Calculated properties

According to scalar-relativistic r²SCAN, an isolated Ru⁰–I⁰ atom pair (lowest electronic state found, spin-unrestricted) has an expectation value of the S² operator with the atoms 0.35 Å apart of 3.77, an expectation value of the S² operator with the atoms 0.4 Å apart of 3.76, an expectation value of the S² operator with the atoms 0.45 Å apart of 3.76, an expectation value of the S² operator with the atoms 0.5 Å apart of 1.75, an expectation value of the S² operator with the atoms 0.6 Å apart of 0.75 and an expectation value of the S² operator with the atoms 0.7 Å apart of 3.77.